NbBrCl (P3m1) was studied in HSE06+D3(BJ), where its density of states within about 0.2 eV of the Fermi energy equals 0.344 states/eV per atom and its mean carrier speed at the Fermi energy equals 6.459 10⁵ m/s.
Within MGGAC, Cd3Se2Te (P3m1) (+3% biaxial strain in the (0001) plane) is found to have a calculated Eg^dir of 1.391 eV.
Within MACE-MPA-0+D3(BJ) (machine-learned potential), In₃AsS₂Se₄ (Cm) is found to have a lowest q = 0 optical phonon frequency ν_opt (minus sign if imaginary) of 26.75 cm⁻¹.
Zr2PdSb3 (P-4m2) was studied in OFR2, where its volume per atom equals 22 Å³/atom.
IrPTe (Pca2₁) was studied in r2SCAN0, where its calculated band gap Eg equals 2.2 eV.
Within PBEsol+DMFT, W₄Nb (P1̄) is found to have a largest persistent d-electron local moment in the paramagnet of 0.069 μB, a largest instantaneous d-shell magnetic moment of 1.698 μB and a mass enhancement m*/m of 1.015.
In3P2As (P-3m1) (-0.5% uniaxial strain along [0001]) was studied in LDA, where its density of states within about 0.2 eV of the Fermi energy equals 0.492 states/eV per atom.
Mg2CdSe2Te (Cmc21) (-3% uniaxial strain along [100]) was studied in r2SCAN, where its static dielectric constant equals 8.